Computed values

At the r2SCAN+U level, monoclinic Fe₇Ti₃O₁₅ (space group Cc, monoclinic) shows a largest magnetic moment from the spin density integrated over an atomic sphere of 3.93 μ_B, a splitting between spin-up and spin-down bands averaged over the top 1 eV of filled states of 0.015 eV, an average spin splitting in the lowest 1 eV of unoccupied states of 0.016 eV and a relative energy of the lowest-lying non-altermagnetic spin structure (lowest altermagnet taken as zero) of 12 meV per magnetic atom.